Computed values

CaZnGe (11-20) (space group P6_3/mmc), film 4.2 angstroms in thickness by vdW-DF3-opt1 (remark: doubtful) → average DOS within approximately ±0.2 eV of the Fermi level 0.195 states/eV per atom
ordered TiW0.5Mo0.5C2 (space group R3m) by HSEsol → average DOS within approximately ±0.2 eV of the Fermi level 0.282 states/eV per atom
MoIrAl (space group Imma) by r²SCAN+SOC → average DOS within approximately ±0.2 eV of the Fermi level 0.674 states/eV per atom
Pt2B, (10-11) surface slab, about 10 Å thick, with palladium in place of the outermost platinum by hybrid DFT (HSE06) → average DOS within approximately ±0.2 eV of the Fermi level 0.238 states/eV per atom
PtNi4 (110) (space group I4/m), film 4.0 angstroms in thickness by DFT (r2SCAN) → average DOS within approximately ±0.2 eV of the Fermi level 1.234 states/eV per atom, spin polarisation near the Fermi level -69.79 %, maximum local spin moment 0.978 μ_B
Mo3GeSi5 (space group Imm2) by DFT (LDA) → average DOS within approximately ±0.2 eV of the Fermi level 0.090 states/eV per atom
Y2PdGa (110) (space group P4/mmm), film 9.9 angstroms in thickness by DFT (r2SCAN) (remark: doubtful) → average DOS within approximately ±0.2 eV of the Fermi level 0.603 states/eV per atom
Pt3Pd (0001) (space group P6_3/mmc), film 9.3 angstroms in thickness by DFT (r2SCAN) (remark: doubtful) → average DOS within approximately ±0.2 eV of the Fermi level 1.695 states/eV per atom
Sr2YS3 (space group P-3m1) by r²SCAN+D3(BJ) → average DOS within approximately ±0.2 eV of the Fermi level 0.244 states/eV per atom
Zr2AuGe2 (100) (space group P4/mbm), film 3.4 angstroms in thickness by HISS → average DOS within approximately ±0.2 eV of the Fermi level 0.584 states/eV per atom
AgSO4 (100) (space group I-4), film 5.9 angstroms in thickness by DFT (PBEsol) → average DOS within approximately ±0.2 eV of the Fermi level 0.608 states/eV per atom
MoFe2Al (110) (space group Fm-3m), film 6.1 angstroms in thickness by DFT (PBEsol) (remark: not the ground state) → average DOS within approximately ±0.2 eV of the Fermi level 0.972 states/eV per atom, maximum local spin moment 0.000 μ_B